[r²SCAN+U] AlNiF6 (space group R-3): cell volume per atom = 10.9 Å³/atom
[r²SCAN+U] iron diiodide (space group Pnnm): cell volume per atom = 32.3 Å³/atom
[r²SCAN+U] Mn2NbO3F3 (space group P21): cell volume per atom = 12.8 Å³/atom
[r²SCAN+rVV10] ordered Rb0.5Li1.5S (space group P-3m1): cell volume per atom = 19.0 Å³/atom